Compound  Symmetry  System  Theory  Remark  Principal ⁶³Cu hyperfine value (smallest in size) [MHz]  Principal ⁶³Cu hyperfine value (middle in size) [MHz]  Principal ⁶³Cu hyperfine value (largest in size) [MHz]  Core-polarization part of the isotropic ⁶³Cu hyperfine coupling [MHz]
monoclinic HfO2  P21/c  In on Hf's site next to interstitial Cu, charge -1, spin 1/2, about C1 symmetry, nucleus: Cu with 3 O at 1.96 to 2.27 Å, 1 In at 2.58 Å and 3 Hf at 2.58 to 2.76 Å, part of the defect and with the most spin  DFT-HSE06  transition-metal guests' couplings missed their lab check; this charge is never the stable one  1971  2015  2126  8.56